At the r²SCAN level, Y4Co3Ga16 [P4/mmm] shows a formation energy of -0.51 eV per atom. At the r²SCAN level, gamma-molybdenum monocarbide shows a formation energy of -0.14 eV per atom. In experiments on it, the formation enthalpy is -8.4 kJ/mol (simple hexagonal, 298 K). According to r²SCAN+rVV10, Sr₂In₂SnS₇ [P2₁/m, no. 11] has a formation energy of -1.28 eV per atom. According to HSE06, InGaN₂ [Pmc2₁, no. 26] has a formation energy of -0.21 eV per atom. According to HSE06, Ba₅OS₄ [I4, no. 79] has a formation energy of -2.31 eV per atom. According to r²SCAN, Ba₄LaO₅ [I4/m, no. 87] has a formation energy of -2.84 eV per atom. According to r²SCAN, Cu₂Mn₃O₈ [C2/m, no. 12] has a formation energy of -1.61 eV per atom. At the r²SCAN level, CaMg₂F₆ [P4₂/mnm, no. 136] shows a formation energy of -3.92 eV per atom.